DFT results

Task: estimate the r2SCAN+rVV10 result for NH4AlCl4 (space group I4_1/a).
Answer: hole mass (in the ab plane) 7.5 m_e and hole mass (along c) 10 m_e

Q: What does r2SCAN give for Mg4Pt2AlSi (space group P-6m2)?
A: The reflectance (450 nm) is 45 %, the reflectance (550 nm) is 53 %, the reflectance (633 nm) is 50 % and the reflectance (650 nm) is 49 %.